Calculated properties

## Rb2HgZn2Se4 [C2/m, monoclinic]
HSE06 results
computed least direct gap: 1.54 eV
computed band gap with spin-orbit coupling: 1.53 eV
computed least direct gap with spin-orbit coupling: 1.53 eV

## ordered Ba0.5Sr0.5HF3 [C2/c, monoclinic]
HSE06 results
computed least direct gap: 9.14 eV
computed band gap with spin-orbit coupling: 9.12 eV

## La3SnO6 [R-3, rhombohedral]
HSE06 results
computed least direct gap: 3.42 eV
computed band gap with spin-orbit coupling: 3.29 eV
computed least direct gap with spin-orbit coupling: 3.41 eV

## Li3V5O8 [C2/m, monoclinic]
HSE06 results
computed least direct gap: 1.20 eV

## PbGaBrCl4 [C2/m, monoclinic]
r²SCAN+rVV10 results
computed least direct gap: 3.88 eV
computed band gap with spin-orbit coupling: 3.41 eV

## BiInS2 [P21/m]
HSE06 results
computed least direct gap: 0.25 eV
computed band gap with spin-orbit coupling: 0.00 eV

## Pm2UO6 [Immm]
HSE06 results
remark: 4f levels left out
computed least direct gap: 3.20 eV
computed band gap with spin-orbit coupling: 3.00 eV
computed least direct gap with spin-orbit coupling: 3.07 eV

## Tb2GeB2O8 [Pbcn, orthorhombic]
HSE06 results
remark: 4f levels left out
computed least direct gap: 6.77 eV

## ZnScInTe3 [Pnma]
r²SCAN+rVV10 results
computed least direct gap: 0.95 eV
computed band gap with spin-orbit coupling: 0.70 eV

## Rb3NdBi2Se6 [C2/m, monoclinic]
r²SCAN+rVV10 results
remark: 4f levels left out
computed least direct gap: 2.31 eV

## CsCoC4O4 [I-4, tetragonal]
HSE06 results
computed least direct gap: 5.26 eV
computed band gap with spin-orbit coupling: 5.05 eV

## Tl2ScInO6 [R3, rhombohedral]
HSE06 results
computed least direct gap: 2.10 eV
computed band gap with spin-orbit coupling: 2.08 eV
computed least direct gap with spin-orbit coupling: 2.08 eV